Computed values

Compound  Symmetry  Case  Theory  Remark  Result
tetragonal Li$_4$AsH  I4$_1$/a  -  WC  -  average electron effective mass 0.30 mₑ
tetragonal TiZrPb$_2$O$_6$  P4mm  -3% (001) biaxial strain  AM05  -  theoretical direct gap E$_g$,dir 2.643 eV
rhombohedral PtCdCl$_6$  R$\bar{3}$  -  DFT (PBEsol)  -  density 4.834 g/cm3; mean nearest-neighbor separation 2.365 Å; length of lattice vector a 6.073 Å; cell parameter along the c axis 16.78 Å; first-shell ⟨d⟩ at the Cl site 2.326 Å
orthorhombic Sn$_4$Fe$_4$Tb$_3$  Fmm2  -  DFT (PBE)  -  volume per atom 21.6 Å³ per atom
PbSi3C4  P3m1  +0.75% uniaxial strain along [11-20]  DFT (PBEsol)  -  total energy per atom referenced to zero strain 0.706 meV per atom; uniaxial stress (tension positive) 2.543 GPa
monoclinic ZnHg$_2$Te$_3$  C2  -  GLLB-SC  doubtful  hole conductivity effective mass (directional harmonic mean) 0.555 mₑ
orthorhombic CoLiRbO$_2$  Cccm  -  PBE+U  -  largest single-site spin moment (m$_{max}$) 2.570 μ_B
K3Cl2I  P-6m2  -  DFT (PBE)  -  density 2.360 g/cm3; mean nearest-neighbor separation 3.293 Å; length of lattice vector a 4.557 Å; cell parameter along the c axis 12.33 Å; first-shell ⟨d⟩ at the K site 3.393 Å
4H-ZnS  P6$_3$mc  -0.8% (0001) biaxial strain  Stillinger-Weber (force field)  -  minimum optical phonon frequency ω$_{min}$ at the Γ point (imaginary modes negative) 56.26 cm⁻¹
tetragonal Al$_{12}$MoTaTi$_2$  P4/mmm  shear strain of +3% between the [110] and [001] directions  DFT (PBEsol)  -  DOS within ~0.4 eV of E$_F$ 0.350 states/eV per atom; total energy per atom referenced to zero strain 4.592 meV per atom; shear stress τ 3.180 GPa
rhombohedral ordered Sc$_{0.5}$In$_{0.5}$N  R$\bar{3}$m  -  DFT (PBE)  -  volume per atom 12.3 Å³ per atom
monoclinic Sb$_4$Bi$_3$Br$_3$  C2/m  at 2 GPa  DFT (PBE)  -  length of lattice vector a 22.77 Å; unit-cell parameter b 3.975 Å; cell parameter along the c axis 7.075 Å; density 7.113 g/cm3; mean nearest-neighbor separation 3.028 Å; shortest Bi–neighbor distance in the first coordination shell 3.002 Å
monoclinic Al$_4$Te$_2$SeS  Pm  (100) in-plane biaxial strain of +1%, no out-of-plane cell relaxation  DFT (PBE)  -  average electron effective mass 0.61 mₑ
tetragonal SnZnO$_2$  P4mm  -  DFT-LDA  doubtful: it includes the strain energy of another functional's geometry  formation energy from the elements -1.35 eV atom⁻¹
hexagonal NiRhCo$_2$P$_2$  P$\bar{6}$2m  at 5 GPa  DFT (PBE)  -  largest single-site spin moment (m$_{max}$) 0.296 μ_B
tetragonal YLaMgO$_4$  I4mm  at 2 GPa  r2SCAN meta-GGA  -  volume per atom 12.6 Å³ per atom